Computed values

Calculations on Au replacing vanadium (Au_V) in vanadium(II) selenide (Cmcm, No. 63) (1 in 16) with PBEsol+DMFT yield a largest long-lived d-shell local moment in the paramagnetic state of 2.904 μB and an instantaneous d-shell moment (maximum over sites) of 3.062 μB.

Calculations on Hf4Nb2C3N3 (P2/m, No. 10) with PBEsol+DMFT yield a largest long-lived d-shell local moment in the paramagnetic state of 0.088 μB and an instantaneous d-shell moment (maximum over sites) of 1.649 μB.

With PBEsol+DMFT, we obtain for CuZnRhO4 (Imma, No. 74) a largest long-lived d-shell local moment in the paramagnetic state of 0.919 μB and an instantaneous d-shell moment (maximum over sites) of 1.379 μB.

Calculations on a (010) film of TiPt2 (about 8 Å thick) with PBEsol+DMFT yield a largest long-lived d-shell local moment in the paramagnetic state of 0.397 μB, an instantaneous d-shell moment (maximum over sites) of 1.643 μB and a m*/m_band of 1.187.

Calculations on neutral antisite Zn on the Al sublattice (ZnAl) in Ti2Ir2Co2ZnAl (P-4m2, No. 115) (32-atom cell) with PBEsol+DMFT yield a largest long-lived d-shell local moment in the paramagnetic state of 0.411 μB and an instantaneous d-shell moment (maximum over sites) of 1.572 μB.

Calculations on Os replacing Fe (OsFe) in filled skutterudite BaFe4Sb12 (1 in 8) with PBEsol+DMFT yield a largest long-lived d-shell local moment in the paramagnetic state of 0.583 μB and an instantaneous d-shell moment (maximum over sites) of 1.712 μB.

Calculations on a neutral Ta vacancy in HfTaFe4 (F-43m) (24-atom cell) with PBEsol+DMFT yield a largest long-lived d-shell local moment in the paramagnetic state of 0.976 μB and an instantaneous d-shell moment (maximum over sites) of 2.042 μB.

Calculations on P replacing N (P_N) (site 2 of 3) in Ti6V2CN3 (Cm, No. 8) (16.7% P) with PBEsol+DMFT yield a largest long-lived d-shell local moment in the paramagnetic state of 0.463 μB and an instantaneous d-shell moment (maximum over sites) of 1.952 μB.

With PBEsol+DMFT, we obtain for NbMoCo8Al2 (P3m1, No. 156) a largest long-lived d-shell local moment in the paramagnetic state of 0.528 μB and an instantaneous d-shell moment (maximum over sites) of 1.822 μB.

Calculations on a (111) slab of Rb2RuI6 (Fm-3m, No. 225) (6.4 Å film) with PBEsol+DMFT yield a largest long-lived d-shell local moment in the paramagnetic state of 1.839 μB and an instantaneous d-shell moment (maximum over sites) of 2.198 μB.

Calculations on MgCu2O4 (Imma, No. 74) with PBEsol+DMFT yield a largest long-lived d-shell local moment in the paramagnetic state of 0.511 μB and an instantaneous d-shell moment (maximum over sites) of 1.005 μB.

With PBEsol+DMFT, we obtain for a (10-10) slab of BaMnP2Se8 (P-3, No. 147) (5.3 Å film) a largest long-lived d-shell local moment in the paramagnetic state of 4.234 μB and an instantaneous d-shell moment (maximum over sites) of 4.321 μB.